Task: estimate the HSE06 result for a nearest-neighbor N_O–V_Zn pair in wurtzite ZnO in P63mc (charge +1, spin 1, about C1 symmetry, nucleus: Zn with 3 O at 1.92 to 1.94 Å and 1 N at 2.16 Å, 2.16 Å from the atom with the most spin).
Answer: quadrupole coupling eQVzz/h of ⁶⁷Zn 31.3 MHz, field-gradient asymmetry η 0.14, net spin on the atom (in its Voronoi cell) 0.053 electrons, net s spin on the atom (in its PAW sphere) 0.008 electrons, net p spin on the atom (in its PAW sphere) 0.022 electrons and net d spin on the atom (in its PAW sphere) 0.016 electrons

Q: What does HSE06 give for a nearest-neighbor Ga_Zn–Zn_Ga pair in monoclinic InGaZnO4 in P2/m (Ga and Zn ordered in rows, charge +1, spin 1/2, about C1 symmetry, nucleus: Zn with 4 O at 1.93 to 2.05 Å, part of the defect, 2.49 Å from the atom with the most spin)?
A: The quadrupole coupling eQVzz/h of ⁶⁷Zn is 10.3 MHz, the field-gradient asymmetry η is 0.34, the net spin on the atom (in its Voronoi cell) is 0.009 electrons, the net s spin on the atom (in its PAW sphere) is -0.006 electrons, the net p spin on the atom (in its PAW sphere) is -0.006 electrons and the net d spin on the atom (in its PAW sphere) is 0.023 electrons.

Task: estimate the PBEsol on HSE06 geometries result for a nearest-neighbor Zn_Si–H_i pair in c-Si (charge 0, spin 1/2, about C1 symmetry, nucleus: Zn with 1 H at 1.75 Å and 3 Si at 2.33 to 2.39 Å, part of the defect, 2.39 Å from the atom with the most spin) (remark: probably depends on the cell's size; the sign means little, as η is near 1).
Answer: quadrupole coupling eQVzz/h of ⁶⁷Zn -33.4 MHz